Q: What does r2SCAN give for NbPdCa2O6 (P2_1/m, #11)?
A: The bulk modulus is 158 GPa.

Task: estimate the r2SCAN result for GaZn4Ba5 (P4/mmm, #123).
Answer: bulk modulus 24 GPa

Task: estimate the r2SCAN result for IrCo2W (Cmcm, #63).
Answer: bulk modulus 283 GPa

Task: estimate the r2SCAN result for RhF4 (Fdd2, #43).
Answer: bulk modulus 40 GPa

Task: estimate the r2SCAN result for Al3Mg3Sc2 (Pm, #6).
Answer: bulk modulus 66 GPa

Task: estimate the r2SCAN+rVV10 result for GaZnBa3 (Cmcm, #63).
Answer: bulk modulus 17 GPa

Q: What does r2SCAN give for SnAu2Ba2P (P-6m2, #187)?
A: The bulk modulus is 54 GPa.

Task: estimate the r2SCAN result for HfGe (Pnma).
Answer: bulk modulus 137 GPa

Q: What does r2SCAN give for AuPt4 (R-3m, #166)?
A: The bulk modulus is 243 GPa.

Q: What does r2SCAN give for Zn4Au4Ca3 (Immm, #71)?
A: The bulk modulus is 74 GPa.

Task: estimate the r2SCAN result for Ag3OF (C2/m, #12).
Answer: bulk modulus 78 GPa

Q: What does r2SCAN give for NiAs-type BiRh?
A: The bulk modulus is 128 GPa.